Computed values

LAK on r²SCAN geometries gives a Ga atom (bonded to 4 O; 2.59 Å from the defect) at interstitial H (charge -1; as H on metal; nearest metals In at 1.9 Å, In at 2.2 Å, Ga at 2.6 Å, Ga at 2.6 Å and Zn at 2.8 Å) in amorphous-phase InGaZnO₄ (remark: such values missed their lab check; a learned potential made the glass; usually not the lowest form at this charge) a ⁷¹Ga C_Q of -10.0 MHz. ωB97M-V//r²SCAN+rVV10 gives atomic N adsorbed on α-cristobalite SiO2(101) with 4.9 single silanols per nm² (coverage 0.61 per nm²) (remark: the same calculation in r2SCAN+rVV10 missed its lab check; at best metastable, as a reacted form is lower in r2SCAN+rVV10; a bond of the surface opens) an adsorption energy E_ads (negative = exothermic) of -0.18 eV and an Ead referenced to 0.5 N₂ of 4.83 eV.